RPBE run on Ir-terminated Ir/Re bilayer supported on Ru(0001) under 100 Pa at 150 °C (remark: counted from water less hydrogen) finished: ΔE_O = 1.29 eV
PBE run on Os(0001) at 160 °C and 10000 Pa (remark: counted from water less hydrogen) finished: ΔE_O = -0.06 eV